Task: estimate the vdW-DF3-opt1 result for orthorhombic Sr2BeAs2 in #36.
Answer: cell volume per atom 26 Å³/atom

Q: What does PET-OMAD-S (machine-learned potential) give for tetragonal ordered Hf2.5Zr0.5As4 in #82?
A: The cell volume per atom is 19 Å³/atom.

Q: What does DFT-PBEsol give for YNi4Ge in Cmmm?
A: The cell volume per atom is 14 Å³/atom.

Task: estimate the DFT (r2SCAN) result for chalcopyrite CdSnP2 in #122.
Answer: cell volume per atom 26 Å³/atom